Calculated properties

crystal & space group & method & result \\
\hline
Sc2HfZr & R3m & r2SCAN & net magnetic moment μ 0.17 μ_B/atom \\
Bi$_2$CuO$_6$Pt & P2$_1$/c, monoclinic & r2SCAN shifted to the HSE06 gap & n$_∞$ 2.67; high-frequency dielectric constant 7.11; refractive index at 589 nm 3.26; birefringence in the long-wavelength limit 0.342; Δn at 589 nm 0.747; optical absorption edge at 1 μm⁻¹ (direct transitions only) 2.05 eV \\